Computed values

At the PBEsol+DMFT level, a slab cut parallel to the (110) plane of Rh1 Ti2 W1 (thickness t ≈ 9 Å) shows a largest paramagnetic-state d-shell local moment at long times of 0.155 Bohr magnetons, a maximum short-time (τ = 0) d-shell moment of 1.605 Bohr magnetons and a quasiparticle mass enhancement of 1.102.
At the N12 level, a Ga-for-Co substitution (Ga$_\text{Co}$) in Co2 Si2 Zr1 (I4/mmm, tetragonal) (substituted fraction x = 1/10) shows a ΔE$_{sub}$ of 1.53 eV.
At the DFT (LDA) level, CsLiSeO4 (F-43m) shows a theoretical band gap E$_{g}$ of 4.13 eV.
According to BEEF-vdW, an In-for-Ta substitution (In$_\text{Ta}$) in C15 TaV$_{2}$ (Fd$\bar{3}$m, cubic) (substituted fraction x = 1/8) has a ΔE$_{sub}$ of 1.10 eV.
At the MACE-MPA-0 (machine-learned potential) level, neutral Pt on the Ag site (Pt$_\text{Ag}$) (site 3 of 7) in Ag7 Pt5 (Pm, monoclinic) (36-atom cell, Pt-rich growth conditions) shows a defect formation energy of 0.14 eV.
At the HSE12s level, the (110) facet of Fe1 Pd2 Zn1 (P4/mmm, tetragonal) (5.9 Å thick layer) shows a theoretical band gap E$_{g}$ of 0.00 eV.
According to DFT-r2SCAN, Ca3 Zn1 (Pnma, orthorhombic) has a lattice parameter a of 7.905 Å, a cell length b of 10.15 Å, a cell parameter along the c axis of 6.859 Å, a volumetric mass density of 2.240 g/cm³, a mean distance to the closest neighbouring atom of 3.077 Å and a separation of the closest pair of atoms of 3.044 Å. In the lab, Ca3 Zn1 (Re3B type, Cmcm) shows a density of 2.2 g/cm³ (X-ray density, X-ray diffraction).
At the r2SCAN+rVV10 level, a neutral Rh-site vacancy (V$_\text{Rh}$) in Ga2 Ni1 Rh4 Y1 (P4/mmm, tetragonal) (pure-element reservoirs, 32-atom supercell) (remark: doubtful: it includes the strain energy of another functional's geometry) shows a defect formation energy of 1.41 eV.
According to DFT-HSE06, Pd9 W1 Zn2 (P4/mmm, tetragonal) has a density of electronic states g(E) within roughly 0.4 eV on either side of the Fermi level of 0.404 states/eV per atom.
At the DFT-r2SCAN level, a Si-for-N substitution (Si$_\text{N}$) (site 2 of 6) in Al3 Ga1 In2 N6 (Pm, monoclinic) (4.17% Si-doped) shows a total spin moment per cell of 1 Bohr magnetons and a maximum spin magnetic moment on a single atom of 0.218 Bohr magnetons.
At the DFT-HSE06 level, NaLiTe (P4/nmm) (remark: doubtful) shows an electron band mass of 0.44 m_e.
At the DFT-r2SCAN level, a Ni-for-Sb substitution (Ni$_\text{Sb}$) (5-fold site) in stibnite Sb$_{2}$S$_{3}$ (Pnma, orthorhombic) (substituted fraction x = 1/16) (remark: doubtful: it includes the strain energy of another functional's geometry) shows a ΔE$_{sub}$ of 0.78 eV.
According to DFT-PBEsol, a P-for-Se substitution (P$_\text{Se}$) in Mg1 Se4 Si1 Tl2 (I$\bar{4}$2m, tetragonal) (substituted fraction x = 1/16) has a theoretical largest E$_{g}$ near the Fermi energy of 0.320 eV and a theoretical energy separation between the highest filled and lowest empty states of 0.000 eV.
At the DFT-r2SCAN level, Cu2 Hf1 Sn4 Zr1 (P4mm, tetragonal) shows a lattice parameter a of 4.160 Å and a cell parameter along the c axis of 9.197 Å.
According to DFT-r2SCAN, Co4 Cu1 Fe1 Pd5 Pt1 (Pm, monoclinic) has a magnetic moment of 1.13 μB/atom.
According to DFT-HSE06, neutral H in an interstitial position (H$_\text{i}$) in La1 Pd2 Y1 (P4/mmm, tetragonal) (supercell of 32 atoms) has a density of electronic states g(E) within roughly 0.4 eV on either side of the Fermi level of 0.608 states/eV per atom.